formula & system & method & result \\
\hline
zinc selenide & Ta on the Zn site (TaZn) & DD-RSH-CAM & nearest-neighbour Ta–Se distance, charge state +3 2.40 Å; Δr(Ta) from the lattice site, q = +3 0.06 Å; nearest-neighbour Ta–Se distance, charge state +2 2.45 Å; Δr(Ta) from the lattice site, q = +2 0.05 Å; nearest-neighbour Ta–Se distance, charge state +1 2.52 Å; Δr(Ta) from the lattice site, q = +1 0.04 Å \\
orthorhombic germanium selenide & Ta on the Ge site (TaGe) & DD-RSH-CAM & nearest-neighbour Ta–Se distance, charge state 0 2.60 Å; Δr(Ta) from the lattice site, q = 0 0.84 Å; nearest-neighbour Ta–Se distance, charge state -1 2.56 Å; Δr(Ta) from the lattice site, q = -1 0.85 Å; nearest-neighbour Ta–Se distance, charge state -2 2.56 Å; Δr(Ta) from the lattice site, q = -2 0.91 Å \\